First-principles data

r²SCAN+rVV10 predicts that Li2InAs in Fm-3m has a formation enthalpy of -0.43 eV atom⁻¹.

rev-vdW-DF2 predicts that PtTeSe in #156 has a formation enthalpy of -0.37 eV atom⁻¹.